Calculated properties

α-cristobalite SiO2(101) bearing 4.9 single silanols per nm² plus 2.5 added HCl per nm², one impact of a neutral 25 eV Ar atom, incident along the normal, aimed at a point 0.1 Å from the highest Si atom, on a line that passes 1.16 Å from H 0.5 Å above the top and 0.81 Å from O 0.1 Å below the top, slab at 0 K, at the moment of the greatest force on the projectile; PBEsol on r2SCAN geometries (remark: not checked against measurements; one trajectory, not a mean); potential energy U, with U = 0 for the slab at rest and the projectile infinitely far away: 6.70 eV
reconstructed bare β-Si3N4(0001), one impact of a neutral 15 eV Ar atom, incident along the normal, aimed at a point 0.1 Å from the highest Si atom, on a line that passes 0.10 Å from Si 0.6 Å below the top and 1.66 Å from N at the top, slab at 0 K, at the moment of the greatest force on the projectile; r2SCAN (remark: not checked against measurements; one trajectory, not a mean); potential energy U, with U = 0 for the slab at rest and the projectile infinitely far away: 9.14 eV